r2SCAN gives the (10-13) facet of Cr4 N5 Zr1 [P63/mmc, No. 194] a surface energy of 2.50 J/m².